According to r2SCAN, Ta$_{2}$Mn$_{3}$Sn intermetallic (space group P6$_{3}$/mmc) has a partial DOS of Ta 5d states at E$_{F}$ per eV and Ta atom of 0.64, a partial DOS of Mn 3d states at E$_{F}$ per eV and Mn atom of 0.52, a partial DOS of Sn 5s states at E$_{F}$ per eV and Sn atom of 0.016 and a partial DOS of Sn 5p states at E$_{F}$ per eV and Sn atom of 0.12. At the r2SCAN level, NiNaPS$_{4}$ (space group I4/mcm) shows an energy separation ΔE to the next valence band of 0.22 eV.